First-principles data

Crystal; Case; Theory; Remark; Segregation energy from the film's middle (negative if favorable) [eV per Nd]
isolated slab with 6 metal-atom layers built from bulk P21/c Hf0.5Zr0.5O2 in the (001) orientation; Hf–Zr plane-alternated film, 2×1 periodicity, bare, 2 Nd_Hf and 1 V_O per cell of area 53 Å², dopants in the surface cation layer on the lower-vacuum-level side of the undoped film; r2SCAN+rVV10; "this method missed its lab check; includes a lasting rearrangement of the host"; -0.951